alpha-quartz silicon dioxide (space group P3221), scandium on the silicon site
functional: HSE06 hybrid DFT
remark: this charge state isn't settled
shortest Sc–O separation, defect charge 0: 1.88 Å
Sc off-site displacement, q = 0: 0.38 Å
shortest Sc–O separation, defect charge -1: 1.92 Å
Sc off-site displacement, q = -1: 0.19 Å

alpha-aluminium oxide (space group R-3c), scandium on the aluminum site
functional: r2SCAN meta-GGA
shortest Sc–O separation, defect charge 0: 1.98 Å
Sc off-site displacement, q = 0: 0.11 Å
shortest Sc–O separation, defect charge -1: 2.04 Å
Sc off-site displacement, q = -1: 0.18 Å